crystal; space group; system; functional; remark; surface energy per unit area [J/m^2]
Ir5Fe3B2; P4/mbm; (110)-oriented surface; r2SCAN; -; 2.20
SrNiIrO6; P312; (2-1-12) surface; r2SCAN+U; -; 0.77
RbBC8; P-62m; (0001)-oriented surface; r2SCAN+rVV10; may be polar; 0.35
HfTaOs4Al2; P4/mmm; (113) surface; r2SCAN; -; 3.02
K6RbCs2P3; P-3m1; (10-13)-oriented surface; r2SCAN; -; 0.23
Mg4Co2Pd5Sb4; P-42m; (112) surface; r2SCAN; -; 0.95
GeTcO4; P2/c; (10-1) surface; r2SCAN; -; 1.48
VNb6Ge; Pm-3; (201)-oriented surface; r2SCAN; -; 2.37